Calculated properties

Cd(C₆H₅O₂)(H₂O)₄⁺ (aq) (distorted octahedral, singlet, ligand bound by 1 phenolic O and 1 phenolic OH, protonated at coordinated phenolic O; ligand, in any protonation state: catecholate) was studied in ωB97M-V/SMD//B3LYP-D4 with no outer waters, where its IAO partial charge of Cd equals 1.59 e, its intrinsic atomic orbital charge on the catecholate ligand equals -0.83 e, its ⟨q_IAO⟩ of the H₂O ligands equals 0.06 e and its most positive IAO partial charge among the hydrogen atoms equals 0.433 e.